Calculated properties

Within r²SCAN, B4Co3Fe (space group Pm, no. 6) is found to have a calculated E_gap of 0.00 eV.